Simulation summary

According to PET-OMat-S (machine-learned potential), the scandium platinum germanide Sc2Pt2Ge3 (Cmcm) has a lowest optical-branch frequency at the BZ center (negative for an imaginary mode) of 19.31 cm⁻¹.
At the PBEsol level, Pt2Al3 intermetallic (P-3m1) (ε = +2.4% along [0001], all other strain components zero) shows a lowest optical-branch frequency at the BZ center (negative for an imaginary mode) of 104.5 cm⁻¹.
At the PBEsol level, ZrAgGa intermetallic (P-62m) shows a lowest optical-branch frequency at the BZ center (negative for an imaginary mode) of 71.63 cm⁻¹.
At the PET-OMat-S (machine-learned potential) level, Na4Co7O16 (P21) shows a lowest optical-branch frequency at the BZ center (negative for an imaginary mode) of 95.58 cm⁻¹.
According to PBEsol, Na4Co3IrTe8 (R-3m) has a lowest optical-branch frequency at the BZ center (negative for an imaginary mode) of -58.82 cm⁻¹.
At the MACE-MPA-0 (machine-learned potential) level, Ti5Co6Ni intermetallic (Immm) shows a lowest optical-branch frequency at the BZ center (negative for an imaginary mode) of 101.0 cm⁻¹.
According to HSE06, Pt4CoAl5 intermetallic (P4/mmm) has a lowest optical-branch frequency at the BZ center (negative for an imaginary mode) of 42.63 cm⁻¹.
At the SevenNet-0 (machine-learned potential) level, Mn5Ru intermetallic (Amm2) shows a lowest optical-branch frequency at the BZ center (negative for an imaginary mode) of 76.32 cm⁻¹.
According to PBEsol, the tantalum niobium sulfide TaNbS5 (P4/nmm) has a lowest optical-branch frequency at the BZ center (negative for an imaginary mode) of -63.11 cm⁻¹.
According to MACE-MPA-0 (machine-learned potential), Pb4SO3 (P-43m) has a lowest optical-branch frequency at the BZ center (negative for an imaginary mode) of -116.9 cm⁻¹.
At the PBEsol level, V8Pt (I4/mmm) shows a lowest optical-branch frequency at the BZ center (negative for an imaginary mode) of 129.5 cm⁻¹.
At the vdW-DF3-opt1 level, CO2 (carbon dioxide) (P42/mnm) shows a lowest optical-branch frequency at the BZ center (negative for an imaginary mode) of 108.7 cm⁻¹.